First-principles data

* cubic MgO (magnesia) (space group Fm-3m), Pd substituting for Mg, charge +1, spin 1/2, about D4h symmetry, nucleus: Mg with 6 O at 2.07 to 2.20 Å, 4.24 Å from the atom with the most spin, mean of 4 alike: HSE06 (remark: the isotropic part lacks core polarization) isotropic ²⁵Mg hyperfine coupling a -0.57 MHz, axial ²⁵Mg hyperfine coupling b (A∥ = a + 2b) -0.11 MHz